First-principles data

compound & method & result \\
\hline
vapor-phase BH₃ addition to MoO₂Br₂ producing MoH(O)(BH₂O)Br₂ & ωB97X-D3(BJ) & d(B–H) of the broken bond in the product 4.35 angstrom; residual B···H Mayer bond order in the product after cleavage of that bond 0.00; length of the new molybdenum–hydrogen bond in the reaction product 1.66 angstrom; Mayer bond order of the product's new molybdenum–hydrogen bond 0.90; length of the new boron–oxygen bond in the reaction product 1.35 angstrom; Mayer bond order of the product's new boron–oxygen bond 1.11 \\
gaseous BH2F & PBE0-D3(BJ) & B-H bond distance 1.20 angstrom; B-F bond distance 1.32 angstrom \\